Calculated properties

1. TiPt₃Te₈ (P3̄m1), neutral Te vacancy (V_Te) (site 1 of 4), 36-atom supercell, elemental reference states: rVV10 (remark: doubtful) formation energy 1.49 eV